| formula | space group | theory | volume [Å³ per atom] |
|---|---|---|---|
| MgZn3O4 | Pm-3m | rigid-ion Morse (force field) | 9.2 |